Computed values

In<sub>2</sub>Al in C2/c, (001) face, 8.9-Å-thick slab
functional: HISS
remark: doubtful
electronic DOS in a window of about ±0.2 eV centered on the Fermi energy: 0.348 states/eV per atom

ZrCuGa in P-6m2, substitutional Hf on the Zr site (site 1 of 2), 1 of 12 replaced
functional: PET-OMat-S (machine-learned potential)
ΔE<sub>sub</sub>: 0.15 eV

LaPt<sub>3</sub>B in Pm, neutral B on the Pt site (12-fold site), supercell size: 30 atoms
functional: DFT-r2SCAN
electronic DOS in a window of about ±0.4 eV centered on the Fermi energy: 0.280 states/eV per atom

ScOF in Fddd, substitutional Ti on the Sc site, 1 of 8 replaced
functional: DFT-HSE06
calculated widest gap in the density of states around E<sub>F</sub>: 3.337 eV
calculated occupied-unoccupied gap: 2.913 eV
net spin magnetization integrated over the cell: 1 Bohr magnetons
maximum spin magnetic moment on a single atom: 0.777 Bohr magnetons

MgTiRh<sub>4</sub>Zn<sub>2</sub> in P4/mmm, substitutional Ga on the Zn site (site 1 of 2), 1 of 8 replaced
functional: DFT-HSE06
electronic DOS in a window of about ±0.4 eV centered on the Fermi energy: 0.273 states/eV per atom

ordered PtSe<sub>1.8</sub>Te<sub>0.2</sub> in P3m1, neutral Se on the Pt site (site 3 of 5), supercell size: 60 atoms
functional: r2SCAN+D3(BJ)
electronic DOS in a window of about ±0.4 eV centered on the Fermi energy: 0.234 states/eV per atom

Mn<sub>3</sub>B<sub>2</sub> in P4/mbm, (101) face, 5.1-Å-thick slab
functional: DFT-HSE06
remark: doubtful: it includes the strain energy of another functional's geometry
surface formation energy: 2.34 J/m²

TaCo4Ga3 in I4/mmm, (100) surface, 6.1 Å film
functional: DFT-HSE06
total magnetic moment per atom: 0.61 μ_B/atom

W<sub>3</sub>B<sub>2</sub> in P4/mbm
functional: DFT-r2SCAN
electronic DOS in a window of about ±0.2 eV centered on the Fermi energy: 0.382 states/eV per atom

Co3GaC in Pm-3m, Al substituting for Ga, 1 in 7
functional: DFT-PBEsol
electronic DOS in a window of about ±0.4 eV centered on the Fermi energy: 0.755 states/eV per atom

Sc2AsTe in P63/mmc, neutral As interstitial, 32-atom cell
functional: HSEsol
remark: doubtful: the average over energy may be far from the value at the Fermi level itself, and can even change the other way
electronic DOS in a window of about ±0.4 eV centered on the Fermi energy: 0.386 states/eV per atom

La<sub>5</sub>Si<sub>3</sub>O in P6<sub>3</sub>/mcm, substitutional N on the O site, 1 of 4 replaced
functional: BLYP
electronic DOS in a window of about ±0.4 eV centered on the Fermi energy: 0.647 states/eV per atom